Calculated properties

2H-MoSe<sub>2</sub> (space group P63/mmc) with Os replacing 4.17% of the Mo atoms (6.7×10²⁰ cm⁻³), bulk, supercell with neutral dopants, fixed undoped r2SCAN+rVV10 lattice, Wyckoff site symmetry mm2, spin-orbit coupling omitted by LAK on r2SCAN+rVV10 geometries (remark: not checked against measurements; another form is close in energy, and other methods may prefer it; one dopant per cell can't show mixed charge states) => number of free carriers per dopant in the host's bands 0.00
4H-SiC (P63mc) with Se on 6.25% of the C sites (3.0×10²¹ cm⁻³), periodic array of neutral dopants, site beside 4 Si (hexagonal), at the undoped r2SCAN lattice, site symmetry 3m, no spin-orbit coupling by TASK on r2SCAN geometries (remark: not checked against measurements; the structure may be peculiar to so small a cell; another form is close in energy, and other methods may prefer it; one dopant per cell can't show mixed charge states) => number of free carriers per dopant in the host's bands 0.00
beta-Ga<sub>2</sub>O<sub>3</sub> (C2/m) containing 1.6×10²¹ vanadium atoms per cubic centimeter in place of 4.17% of its gallium atoms, neutral dopants periodically arranged on C<sub>s</sub> sites with 6-fold oxygen coordination, undoped lattice constants from r2SCAN, SOC omitted by HSE06 on r2SCAN geometries (remark: not checked against measurements; one dopant per cell can't show mixed charge states) => number of free carriers per dopant in the host's bands 0.00
2H-WSe<sub>2</sub> (space group P63/mmc) with F replacing 2.08% of the Se atoms (6.7×10²⁰ cm⁻³), bulk layered material, dopants in the neutral charge state, periodically repeated, pristine-host r2SCAN+rVV10 cell, Cs (m) point symmetry at the dopant site, without SOC by r2SCAN on r2SCAN+rVV10 geometries (remark: not checked against measurements; another form is close in energy, and other methods may prefer it; one dopant per cell can't show mixed charge states) => number of free carriers per dopant in the host's bands 0.00
InGaZnO<sub>4</sub>:La (R3m) at a doping concentration of 7.7×10²⁰ cm⁻³ (6.25% of In replaced), Ga/Zn layer-ordered crystal, periodic neutral dopants, pristine r2SCAN cell, no SOC by TASK on r2SCAN geometries (remark: not checked against measurements) => number of free carriers per dopant in the host's bands 0.00
InP (F-43m) with N on 6.25% of the P sites (1.2×10²¹ cm⁻³), periodic array of neutral dopants, at the undoped r2SCAN+rVV10 lattice, no spin-orbit coupling by TASK on r2SCAN geometries (remark: not checked against measurements) => number of free carriers per dopant in the host's bands 0.00
GaAs (F-43m) with Cl on 3.12% of the As sites (6.9×10²⁰ cm⁻³), periodic array of neutral dopants, at the undoped r2SCAN lattice, site symmetry mm2, no spin-orbit coupling by LAK on r2SCAN geometries (remark: not checked against measurements; one dopant per cell can't show mixed charge states) => number of free carriers per dopant in the host's bands 0.00
heavily indium-doped 4H-SiC (P6_3mc) with 0.781% carbon-site substitution (3.8×10²⁰ cm⁻³), r2SCAN cell dimensions of the dopant-free crystal, periodic neutral dopants, h site 4-fold coordinated by Si, local point group 3m, spin-orbit effects excluded by r²SCAN (remark: not checked against measurements; another form is close in energy, and other methods may prefer it; one dopant per cell can't show mixed charge states) => number of free carriers per dopant in the host's bands 0.00